## rhombohedral TlPbZrTaO$_6$(11-23) [R3m]
r²SCAN results
surface energy: 0.97 J/m2